DFT results

tau4-FeAl3Si2 [Pbcn] by r2SCAN => maximum phonon energy 61 meV
PrTl [Pm-3m] by r2SCAN => maximum phonon energy 17 meV
Zr3Rh2PdZn3 [P-62m] by r2SCAN => maximum phonon energy 29 meV
NdNiSn [Pnma] by r2SCAN => maximum phonon energy 23 meV